Computed values

The point defect H_i in 4H-SiC (4H polytype, charge -1, C3v symmetry, atom: the defect's H, with 4 Si and 3 C as neighbours) was studied in r2SCAN meta-GGA, where its largest eigenvalue of the on-site force-constant matrix (all other atoms held fixed) equals 7.93 eV/Å², its on-site IFC (intermediate axis, other atoms fixed) equals 7.62 eV/Å², its lowest eigenvalue of the single-atom Hessian (all other atoms frozen) equals 7.52 eV/Å² and its EZP(H) − EZP(D) in the harmonic approximation equals 78 meV.
The point defect H_i in tetragonal rutile SnO2 (charge +1, Cs symmetry, atom: the defect's H, with 1 O as neighbours) was studied in r2SCAN meta-GGA, where its largest eigenvalue of the on-site force-constant matrix (all other atoms held fixed) equals 39.4 eV/Å², its on-site IFC (intermediate axis, other atoms fixed) equals 4.91 eV/Å², its lowest eigenvalue of the single-atom Hessian (all other atoms frozen) equals 2.51 eV/Å² and its EZP(H) − EZP(D) in the harmonic approximation equals 92 meV.
Within r2SCAN meta-GGA, the point defect N_Si in beta-Si3N4 (P6_3/m) (charge -2, C1 symmetry, atom: the defect's N, with 2 N as neighbours) (remark: the defect has a further local mode, which wasn't calculated) is found to have a largest eigenvalue of the on-site force-constant matrix (all other atoms held fixed) of 26.6 eV/Å², an on-site IFC (intermediate axis, other atoms fixed) of 23.6 eV/Å² and a lowest eigenvalue of the single-atom Hessian (all other atoms frozen) of 5.38 eV/Å².
The Te_Si–O_i pair in c-Si (charge +1, Cs symmetry, atom: the defect's O, with 2 Si as neighbours) was studied in r2SCAN meta-GGA, where its largest eigenvalue of the on-site force-constant matrix (all other atoms held fixed) equals 61.1 eV/Å², its on-site IFC (intermediate axis, other atoms fixed) equals 2.78 eV/Å² and its lowest eigenvalue of the single-atom Hessian (all other atoms frozen) equals 1.16 eV/Å².
Within r2SCAN meta-GGA, the As_Si–O_i pair in low quartz (SiO2) (charge 0, C1 symmetry, atom: the defect's O, with 1 As and 3 O as neighbours) is found to have a largest eigenvalue of the on-site force-constant matrix (all other atoms held fixed) of 29.2 eV/Å², an on-site IFC (intermediate axis, other atoms fixed) of 5.05 eV/Å² and a lowest eigenvalue of the single-atom Hessian (all other atoms frozen) of 1.89 eV/Å².
Within r2SCAN meta-GGA, the Al_Ga–H_i pair in α-GaN (charge -1, Cs symmetry, atom: the defect's Al, with 1 H and 4 N as neighbours) is found to have a largest eigenvalue of the on-site force-constant matrix (all other atoms held fixed) of 20.9 eV/Å², an on-site IFC (intermediate axis, other atoms fixed) of 19.8 eV/Å² and a lowest eigenvalue of the single-atom Hessian (all other atoms frozen) of 15.7 eV/Å².
Within r2SCAN meta-GGA, the C_Al–F_O pair in α-Al2O3 (R-3c) (charge +2, C1 symmetry, atom: the defect's F, with 3 Al as neighbours) is found to have a largest eigenvalue of the on-site force-constant matrix (all other atoms held fixed) of 15.4 eV/Å², an on-site IFC (intermediate axis, other atoms fixed) of 9.39 eV/Å² and a lowest eigenvalue of the single-atom Hessian (all other atoms frozen) of 6.59 eV/Å².
The F_i–H_i pair in m-ZrO2 (charge +1, C1 symmetry, atom: the defect's F, with 6 O and 3 Zr as neighbours) was studied in r2SCAN meta-GGA, where its largest eigenvalue of the on-site force-constant matrix (all other atoms held fixed) equals 9.81 eV/Å², its on-site IFC (intermediate axis, other atoms fixed) equals 8.95 eV/Å² and its lowest eigenvalue of the single-atom Hessian (all other atoms frozen) equals 3.52 eV/Å².